Calculated properties

r2SCAN+rVV10 gives CuMgInTe3 (space group Cm) a nearest neighbours (Cu–Te) of 2.57 Å, a nearest neighbours (In–Te) of 2.77 Å and a nearest neighbours (Mg–Te) of 2.77 Å.

r2SCAN predicts that rhombohedral SrHf(BO3)2 (space group R-3, no. 148) has a nearest neighbours (B–O) of 1.37 Å, a nearest neighbours (Hf–O) of 2.08 Å and a nearest neighbours (Sr–O) of 2.57 Å.

r2SCAN gives KSc(SO4)2 (space group P-3m1) a nearest neighbours (S–O) of 1.44 Å, a nearest neighbours (Sc–O) of 2.07 Å and a nearest neighbours (K–O) of 2.99 Å.

r2SCAN predicts that tetragonal LaZn2PN4 (space group I-42m, no. 121) has a nearest neighbours (P–N) of 1.66 Å, a nearest neighbours (Zn–N) of 2.07 Å and a nearest neighbours (La–N) of 2.51 Å.

r2SCAN+U+rVV10 gives triclinic CoSb2O3Br2 (space group P-1, no. 2) a nearest neighbours (Co–O) of 2.00 Å, a nearest neighbours (Sb–O) of 2.01 Å, a nearest neighbours (Co–Br) of 2.53 Å and a nearest neighbours (Sb–Br) of 2.81 Å.

r2SCAN+rVV10 predicts that monoclinic In2Se5 (space group C2/m, no. 12) has a nearest neighbours (In–Se) of 2.53 Å and a nearest neighbours (Se–Se) of 2.70 Å.

r2SCAN predicts that K2SnO3 (space group Pnma) has a nearest neighbours (Sn–O) of 1.93 Å and a nearest neighbours (K–O) of 2.65 Å.

r2SCAN predicts that monoclinic SrZrGe2O7 (space group C2, no. 5) has a nearest neighbours (Ge–O) of 1.73 Å, a nearest neighbours (Zr–O) of 2.06 Å and a nearest neighbours (Sr–O) of 2.41 Å.

r2SCAN+rVV10 gives brushite CaHPO4·2H2O a nearest neighbours (H–O) of 0.97 Å, a nearest neighbours (P–O) of 1.52 Å and a nearest neighbours (Ca–O) of 2.33 Å.

r2SCAN gives LaMn2SiN (space group Cmcm) a nearest neighbours (Mn–N) of 1.92 Å, a nearest neighbours (Mn–Si) of 2.51 Å and a nearest neighbours (La–N) of 2.70 Å.

r2SCAN gives orthorhombic ZrPd3Si3 (space group Cmcm, no. 63) a nearest neighbours (Si–Si) of 2.34 Å, a nearest neighbours (Pd–Si) of 2.40 Å and a nearest neighbours (Zr–Si) of 2.79 Å.

r2SCAN+rVV10 predicts that rhombohedral Bi6SiTe10 (space group R-3m, no. 166) has a nearest neighbours (Si–Te) of 2.96 Å and a nearest neighbours (Bi–Te) of 3.05 Å.

r2SCAN predicts that YS2 (space group C2/m) has a nearest neighbours (S–S) of 2.07 Å and a nearest neighbours (Y–S) of 2.74 Å.

r2SCAN predicts that orthorhombic SnGe3O8 (space group Immm, no. 71) has a nearest neighbours (Ge–O) of 1.87 Å and a nearest neighbours (Sn–O) of 2.02 Å.

r2SCAN gives triclinic LiZnBO3 (space group P-1, no. 2) a nearest neighbours (B–O) of 1.37 Å, a nearest neighbours (Li–O) of 1.91 Å and a nearest neighbours (Zn–O) of 1.91 Å.

r2SCAN predicts that cubic Bi12RuO20 (space group I23, no. 197) has a nearest neighbours (Ru–O) of 1.88 Å and a nearest neighbours (Bi–O) of 2.08 Å.